Task: estimate the r²SCAN+SOC result for the (010) surface of Ca3Ga4Al2 (C2/m) (4.4 Å film).
Answer: work function φ 2.64 eV

Q: What does TM give for a Pd atom occupying a Zr lattice site in 1T-zirconium(IV) telluride (P-3m1, trigonal) (site fraction 1/9) (remark: doubtful: it includes the strain energy of another functional's geometry)?
A: The substitution energy is 2.79 eV.

Task: estimate the HSE result for GaIr4La2As3 (P-4m2, tetragonal).
Answer: electronic density of states near the Fermi level (within about 0.4 eV) 0.395 states/eV per atom

Task: estimate the DFT-LDA result for Al4N2PAs (Cm, monoclinic).
Answer: calculated energy gap 0.00 eV

Task: estimate the r²SCAN result for neutral Ag on the Ca site in Ag4CaP2 (P4_2/mnm, tetragonal) (28-atom supercell).
Answer: electronic density of states near the Fermi level (within about 0.4 eV) 0.183 states/eV per atom

Task: estimate the GGA-PBEsol result for a neutral F vacancy in Ba2CuO2F2 (I4/mmm) (35-atom cell).
Answer: electronic density of states near the Fermi level (within about 0.4 eV) 0.092 states/eV per atom

Task: estimate the HISS result for tavorite FeLiSO4F.
Answer: calculated energy gap between occupied and unoccupied states 5.811 eV and maximum local spin moment 3.603 μ_B

Q: What does LAK give for AlAu3 (Fmmm, orthorhombic)?
A: The electronic density of states near the Fermi level (within about 0.4 eV) is 0.264 states/eV per atom.

Q: What does mBEEF give for Cu2Ag (I4/mmm, tetragonal) (remark: doubtful: it includes the strain energy of another functional's geometry)?
A: The ΔHf is 0.08 eV/atom.

Task: estimate the r²SCAN result for a thin (001)-oriented layer of AgRu5Y6 (approximately 7 Å thick, {110} in cubic notation, with iron replacing the outermost ruthenium).
Answer: electronic density of states near the Fermi level (within about 0.2 eV) 0.877 states/eV per atom, near-EF spin polarization -34.41 % and maximum local spin moment 2.758 μ_B

Task: estimate the SevenNet-l3i5 (machine-learned potential) result for the neutral Hf vacancy (next to 4 C and 2 N) in Hf5C4N (C2/m, monoclinic) (supercell size: 30 atoms, reference: pure elements).
Answer: formation energy 6.29 eV

Task: estimate the revM06 result for a Sb atom occupying a Te lattice site in AlAgMg2Te4 (I-42m, tetragonal) (site fraction 1/20) (remark: doubtful).
Answer: calculated width of the largest electronic gap close to EF 2.523 eV

Q: What does HSE06+D3 give for Hf4TeSe3H4I4 (R3m)?
A: The mixing enthalpy with respect to R3m HfTeHI and R3m HfSeHI is 1.973 meV atom⁻¹.

Task: estimate the HSE result for CaBa4F10(100) (I4/m, tetragonal) (9.5 Å thick layer).
Answer: calculated direct gap Eg,dir 5.611 eV

Task: estimate the SOGGA result for the neutral Mg vacancy in GaCr3Mg2S8 (R-3m, rhombohedral) (28-atom supercell) (remark: not the ground state).
Answer: calculated energy gap between occupied and unoccupied states 0.054 eV

Task: estimate the r²SCAN result for Zn3SiGe2P6 (C2, monoclinic).
Answer: volume 19.5 A^3/atom

Task: estimate the r²SCAN result for In substituting for Mg in CaMgP (I4/mmm) (1 in 10).
Answer: calculated energy gap between occupied and unoccupied states 0.000 eV

Q: What does HSE give for Ga3Fe2(0001) (P-3m1, trigonal) (14.6 Å thick layer) (remark: doubtful: it includes the strain energy of another functional's geometry)?
A: The surface energy per unit area is 1.61 J/m².

Q: What does r²SCAN give for the (100) surface of In2GaAsSb2 (I-4m2) (6.6 Å film)?
A: The surface energy per unit area is 0.54 J/m².

Task: estimate the r²SCAN result for a neutral S vacancy (4-fold site) in In5S8 (I-4m2) (26-atom cell, S-rich).
Answer: formation energy -0.90 eV

Task: estimate the PET-OMat-S (machine-learned potential) result for CrMoW (P3m1, trigonal) (remark: without LO-TO splitting).
Answer: maximum zone-center phonon frequency (no LO-TO splitting) 268 1/cm

Task: estimate the HSE result for an Ag atom occupying a W lattice site in tungsten digermanide (I4/mmm, tetragonal) (site fraction 1/9).
Answer: electronic density of states near the Fermi level (within about 0.4 eV) 0.169 states/eV per atom

Q: What does MACE-MPA-0 (machine-learned potential) give for Al5P4As (Cm, monoclinic)?
A: The lowest zone-center optical phonon frequency (negative if imaginary) is 102.0 1/cm.

Q: What does r²SCAN give for TaSc8 (I4/mmm, tetragonal)?
A: The ΔHf is 0.09 eV/atom.

Q: What does GGA-PBEsol give for a Hg atom occupying an Al lattice site in AlCoY2 (P4/mmm, tetragonal) (site fraction 1/8)?
A: The electronic density of states near the Fermi level (within about 0.4 eV) is 0.625 states/eV per atom, the near-EF spin polarization is 0.15 %, the cell spin magnetic moment is 4.725 μ_B and the maximum local spin moment is 0.889 μ_B.

Q: What does r²SCAN give for Zn5Mn2 (C2/c, monoclinic) (remark: not the ground state)?
A: The shortest interatomic distance d_min is 2.670 angstrom.

Q: What does DFT-LDA give for a neutral native Rb interstitial in CdLiRb2F6 (Fm-3m, cubic) (40-atom supercell) (remark: doubtful: the average over energy may be far from the value at the Fermi level itself, and can even change the other way)?
A: The electronic density of states near the Fermi level (within about 0.4 eV) is 0.532 states/eV per atom.

Q: What does r²SCAN give for GaIn2AgSc4(10-10) (R-3m, rhombohedral) (4.2 Å thick layer)?
A: The work function φ is 3.64 eV.

Q: What does HSE give for the (101) surface of ScZr4Co5 (P4/mmm) (9.2 Å film) (remark: doubtful: it includes the strain energy of another functional's geometry)?
A: The surface energy per unit area is 2.34 J/m².

Task: estimate the PET-MAD-S 1.6 (machine-learned potential) result for Mo2ZrHf3Si4 (Amm2, orthorhombic).
Answer: volume 16.6 A^3/atom

Task: estimate the GGA-PBEsol result for Ga substituting for Al (13-fold site) in Mn3Al10 (P63/mmc) (1 in 20).
Answer: electronic density of states near the Fermi level (within about 0.4 eV) 0.521 states/eV per atom, near-EF spin polarization 8.46 %, cell spin magnetic moment 3.873 μ_B and maximum local spin moment 0.868 μ_B

Task: estimate the r²SCAN result for Ga2PdRhTi2 (P-6m2, hexagonal).
Answer: electronic density of states near the Fermi level (within about 0.4 eV) 0.558 states/eV per atom